Within r2SCAN+U, Rb₂Mn(SeO₄)₂·6H₂O (P2₁/c, no. 14) is found to have an electron mass (at 8° from a) of 0.59 m_e, an electron mass (at 8° from the normal to the ab plane) of 0.60 m_e and an electron mass (along b) of 0.62 m_e.
Within DFT (r2SCAN), 193Ir Mössbauer spectroscopy of As₄IrPt₃Sr₂ (P4̄m2, no. 115) is found to have an isomer shift against Ir metal (Ir) of -1.05 mm/s.
Within r2SCAN+rVV10, CsNa5Se3 (Cmcm) is found to have a nearest neighbours (Na–Se) of 2.83 Å and a nearest neighbours (Cs–Se) of 3.73 Å.
CsMgSbTe₃ (Cmc2₁, no. 36) was studied in r2SCAN+rVV10, where its mean Bader charge (Cs) equals 0.78 e, its mean Bader charge (Mg) equals 1.59 e, its mean Bader charge (Sb) equals 0.66 e and its mean Bader charge (Te) equals -1.01 e.
DyGe₂Ni (Immm, no. 71) was studied in DFT (r2SCAN), where its absorption of a small sphere in water (400 to 700 nm) equals 14 μm²/μm³ and its absorption of a small sphere in water (700 to 1350 nm) equals 5.7 μm²/μm³.
Within DFT (r2SCAN), Ta₃Zn (P4/mmm, no. 123) is found to have a colour CIELAB (L*) of 79, a colour CIELAB (a*) of 2, a colour CIELAB (b*) of 4 and a colour CIELAB (C*) of 5.
Within DFT (r2SCAN), Sc5CoNi2In2 (P4/mbm) is found to have a states at the Fermi level of 0.61 per eV per atom.
Within r2SCAN+rVV10, F₆H₃OSb (I2₁3, no. 199) is found to have a mean Bader basin volume (Sb) of 8.2 Å³, a mean Bader basin volume (O) of 16.8 Å³, a mean Bader basin volume (H) of 1.3 Å³ and a mean Bader basin volume (F) of 15.5 Å³.
TlPuBr5 (C2/c) was studied in r2SCAN+U, where its sizes of spin moments (with spin-orbit coupling, Pu) equals 3.83 μB.
Within DFT (r2SCAN), Nb14WPt (Cmmm) is found to have a nearest neighbours (Nb–W) of 2.77 Å, a nearest neighbours (Nb–Nb) of 2.79 Å and a nearest neighbours (Nb–Pt) of 2.81 Å.
B₂Fe₇Sc₃ (R3̄m, no. 166) was studied in DFT (r2SCAN), where its colour CIELAB (L*) equals 79, its colour CIELAB (a*) equals 2, its colour CIELAB (b*) equals 3 and its colour CIELAB (C*) equals 3.
Within DFT (r2SCAN), Al₅Ba₅Zn (P6̄m2, no. 187) is found to have a volume of 32.6 Å³ per atom.
Within DFT (r2SCAN), CuGaGeHf (P4/nmm, no. 129) is found to have an elastic constant (C11) of 217 GPa, an elastic constant (C12) of 99.1 GPa, an elastic constant (C13) of 80.9 GPa, an elastic constant (C33) of 174 GPa, an elastic constant (C44) of 75.0 GPa and an elastic constant (C66) of 107 GPa.
Ag₂BaCl₈ (I422, no. 97) was studied in r2SCAN+rVV10, where its distance to the next valence band equals 0.00 eV.
Within DFT (r2SCAN), PtYb₂ (Pnma, no. 62) is found to have a states at the Fermi level per eV per atom of its element (Yb 5d) of 0.26, a states at the Fermi level per eV per atom of its element (Yb 4f) of 0.62 and a states at the Fermi level per eV per atom of its element (Pt 5d) of 0.10.
AgGa₂MgZn (Cmcm, no. 63) was studied in DFT (r2SCAN), where its formation energy equals -0.01 eV per atom.